* MnFeAl3 [Cmcm]: GGA-PBEsol alloy formation enthalpy from the I4/mmm parent compounds Fe2Al3 and Mn2Al3 18.48 meV atom⁻¹, Poisson's ratio (Hill) 0.309, polycrystalline longitudinal sound velocity 6.949 km/s, S-wave velocity of the polycrystalline material 3.654 km/s, Debye temperature from elastic wave velocities 525.4 K